## TaMo<sub>3</sub>CN<sub>3</sub> (P3m1, No. 156)
hybrid DFT (HSE06) results
density of states within about 0.2 eV of the Fermi level: 0.384 states/eV per atom